| Compound | Case | Method | Remark | Quadrupole coupling C_Q of ¹⁷O [MHz] |
|---|---|---|---|---|
| amorphous InGaZnO4 | O atom (bonded to 2 In and 1 Ga at 1.93 to 2.18 Å), defect-free, quenched sample 7 | LAK on r2SCAN geometries | such values missed their lab check; a learned potential made the glass | 4.11 |